Calculated properties

When MnSb4Se7 (space group C2/m) (spiral magnetic structure, 120° turn angle) is calculated with LDA+U (remark: doubtful), the relative total energy (ferromagnetic start = 0) is -0.986 meV per Mn atom. We ran DFT (LDA) on ScMnAsO (space group P4/nmm) (moments alternating up-down-up-down) (remark: doubtful: it includes the strain energy of another functional's geometry) and found that its relative total energy (ferromagnetic start = 0) is 186.0 meV per Mn atom.